Simulation summary

We ran TM on Hf2Ta3VC6 (P3m1) and found that its density of states within about 0.4 eV of the Fermi energy is 0.302 states/eV per atom.